LuAuIn (P-62m): theory against experiment

Lattice constant c
- experiment: 3.82 Å (Fe2P type, X-ray powder diffraction)
- calculated, r2SCAN meta-GGA: 3.772 Å

Lattice constant a
- experiment: 7.635 Å (Fe2P type, X-ray powder diffraction)
- calculated, r2SCAN meta-GGA: 7.734 Å